Simulation summary

Crystal  Case  Functional  Remark  Bond length Ru-H [Å]  Shortest bond length Ru-Ru [Å]  Longest bond length Ru-Ru [Å]
Ru(0001), with a quarter layer of O in hcp hollows (2×2)  surface Ru atom (bonded to H and 9 Ru; 1.2 Å below the adsorbate-free surface's top heavy atom) beside the adsorbed product of the step Hf(NMe2)4 → Hf(NMe2)3* + NMe2*, coverage 0.99 per nm²  r2SCAN+rVV10  the product may have lower forms  2.00  2.54  2.73